DFT results

ωB97M-V/SMD//B3LYP-D4 gives the formation of SiF3Cl and Si(OH)4 from HCl and Si(OH)3(OSiF3) in aqueous solution (1 M undissociated species in pure water, implicit solvent only) (remark: checked against only a few measurements) a Gibbs energy of reaction at 25 °C of 31.0 kJ/mol and an electronic energy of reaction of 34.4 kJ/mol.
ωB97M-V/C-PCM//B3LYP-D4 gives the formation of Si(OH)(OCH3)(OSiH3)2 and SiH3(OH) from Si(OCH3)(OSiH3)3 and H2O in aqueous solution (1 M undissociated species in pure water, implicit solvent only) (remark: checked against only a few measurements) a Gibbs energy of reaction at 25 °C of 5.8 kJ/mol.
PBE0-D3(BJ)/SMD//B3LYP-D4 gives the formation of GeH4 and Ge(OH)2(GeH3)(SiH3) from H2O and Ge(OH)(GeH3)2(SiH3) in aqueous solution (1 M undissociated species in pure water, implicit solvent only) (remark: checked against only a few measurements) a Gibbs energy of reaction at 25 °C of 1.7 kJ/mol.
ωB97M-V/SMD//B3LYP-D4 gives the formation of GeH3(NH2) and GeCl(OH)3 from HCl and Ge(OH)3(NHGeH3) in aqueous solution (1 M undissociated species in pure water, implicit solvent only) (remark: checked against only a few measurements) a Gibbs energy of reaction at 25 °C of -40.9 kJ/mol and an electronic energy of reaction of -42.6 kJ/mol.
DLPNO-CCSD(T)/CBS//B3LYP-D4 plus ωB97M-V/SMD solvation predicts that the formation of H2O and GaCl2(OSbH2)(H2O) from H2O2 and GaCl2(SbH2)(H2O) in aqueous solution (1 M undissociated species in pure water, implicit solvent only) (remark: checked against only a few measurements) has a Gibbs energy of reaction at 25 °C of -353.5 kJ/mol.
LC-ωPBE-D3(BJ)/SMD//B3LYP-D4 gives the formation of SiH3(OH) and GeF(OH)3 from HF and Ge(OH)3(OSiH3) in aqueous solution (1 M undissociated species in pure water, implicit solvent only) (remark: checked against only a few measurements; the continuum hydrates HF too weakly) a Gibbs energy of reaction at 25 °C of -19.8 kJ/mol.
LC-ωPBE-D3(BJ)/SMD//B3LYP-D4 predicts that SiF3(NHSiH3) + H2SO4 → SiH3(NH2) + SiF3(OS(O)2(OH)) in aqueous solution (1 M undissociated species in pure water, implicit solvent only) (remark: checked against only a few measurements) has a Gibbs energy of reaction at 25 °C of 22.8 kJ/mol.
ωB97M-V/C-PCM//B3LYP-D4 gives H3PO4(aq) + Si(OSiH3)4(aq) → Si(OSiH3)3(OP(O)(OH)2)(aq) + SiH3(OH)(aq) (1 M undissociated species in pure water, implicit solvent only) (remark: checked against only a few measurements) a Gibbs energy of reaction at 25 °C of 19.3 kJ/mol.
DLPNO-CCSD(T)/CBS//B3LYP-D4 plus ωB97M-V/SMD solvation gives the reaction H3PO4 + Hf(OH)3(OHf(OH)3) → P(O)(OH)2(OHf(OH)3) + Hf(OH)4 in water (1 M undissociated species in pure water, implicit solvent only) (remark: checked against only a few measurements) a Gibbs energy of reaction at 25 °C of -14.8 kJ/mol.
LC-ωPBE-D3(BJ)/SMD//B3LYP-D4 gives the formation of H2O and GeF(GeH3)2(OGeH3) from H2O2 and GeF(GeH3)3 in aqueous solution (1 M undissociated species in pure water, implicit solvent only) (remark: checked against only a few measurements) a Gibbs energy of reaction at 25 °C of -363.7 kJ/mol.
LC-ωPBE-D3(BJ)/SMD//B3LYP-D4 gives the Ge(OH)3(OGe(OH)3) → Ge(OH)3(OC(O)(CH3)) step in water (CH3COOH consumed, Ge(OH)4 produced) (1 M undissociated species in pure water, implicit solvent only) (remark: checked against only a few measurements) a Gibbs energy of reaction at 25 °C of 6.2 kJ/mol.
PBE0-D3(BJ)/SMD//B3LYP-D4 gives the formation of Si(NH2)(OSiH3)3 and H2 from NH3 and SiH(OSiH3)3 in aqueous solution (1 M undissociated species in pure water, implicit solvent only) (remark: checked against only a few measurements) a Gibbs energy of reaction at 25 °C of -36.5 kJ/mol.
LC-ωPBE-D3(BJ)/SMD//B3LYP-D4 predicts that the aqueous reaction H2O + Si(OH)3(OSi(OH)2(NHSiH3)) → SiH3(NH2) + Si(OH)3(OSi(OH)3) (undissociated molecules at 1 mol/L in pure water, no explicit solvent) (remark: checked against only a few measurements) has a Gibbs energy of reaction at 25 °C of -27.0 kJ/mol.
DLPNO-CCSD(T)/CBS//B3LYP-D4 plus ωB97M-V/SMD solvation predicts that the aqueous reaction H2O + H8O12Si4 (SMILES O[Si]1(O)O[Si](O)(O)O[Si](O)(O)O[Si](O)(O)O1) → Si(OH)3(OSi(OH)2(OSi(OH)2(OSi(OH)3))) (1 M undissociated species in pure water, implicit solvent only) (remark: checked against only a few measurements) has a Gibbs energy of reaction at 25 °C of 18.5 kJ/mol.
ωB97M-V/SMD//B3LYP-D4 gives the aqueous reaction HF + GeF3(GeH3) → GeF4 + GeH4 (undissociated molecules at 1 mol/L in pure water, no explicit solvent) (remark: checked against only a few measurements; the continuum hydrates HF too weakly) a Gibbs energy of reaction at 25 °C of 34.7 kJ/mol and an electronic energy of reaction of 44.6 kJ/mol.
LC-ωPBE-D3(BJ)/SMD//B3LYP-D4 predicts that the formation of SiH3(OH) and SiF3(OH) from SiF3(OSiH3) and H2O in aqueous solution (1 M undissociated species in pure water, implicit solvent only) (remark: checked against only a few measurements) has a Gibbs energy of reaction at 25 °C of 3.7 kJ/mol.